DFT results

a-In-Zn-O (cation ratio In:Zn = 1:1), nearest metal to an H on metal at an O vacancy holding one H (charge +1) by LAK ΔSCF on r²SCAN geometries (remark: not checked against measurements; a learned potential made the glass; some sites include a lasting rearrangement of the glass) → scatter (1σ) of the core-level In 3d binding-energy shift (over 7 sites where that is In) 0.28 eV